Calculated properties

MgCd₂STe₂ (P3m1, no. 156), vanadium at the cadmium position (next to 3 S and 1 Te), 1 in 8 by HSE06 -> net spin moment of the cell 2.999 μB, largest spin moment on one atom 2.546 μB
CoPtNi₂ (I4̄m2, no. 119), neutral V_Co defect, 32-atom cell by HSE06 -> net spin moment of the cell 33.58 μB, largest spin moment on one atom 2.375 μB
MgVO₃ (Cmcm, no. 63), Ir_V defect, 1 in 6 by r2SCAN+D3(BJ)-ATM -> net spin moment of the cell 4 μB, largest spin moment on one atom 0.782 μB
MnCu₄Sn (Cm, no. 8), neutral Oᵢ defect, 36-atom cell by HISS -> net spin moment of the cell 0.241 μB, largest spin moment on one atom 4.563 μB